DFT results

* Tb2Zn2Ga3 [Cmcm], (100) surface: r²SCAN surface energy per unit area 1.37 J/m^2